Simulation summary

Formula	Space group	System	Method	E − E(R3̄ order, 73% unlike pairs) [meV atom⁻¹]
LaPb₂TaO₆	R3̄, rhombohedral	R3̄-ordered, unlike-pair fraction 64%	DFT-PBEsol	27.81
Lu₂ScAlO₆	R3̄, rhombohedral	R3̄-ordered, unlike-pair fraction 64%	MACE-MPA-0 (machine-learned potential)	30.29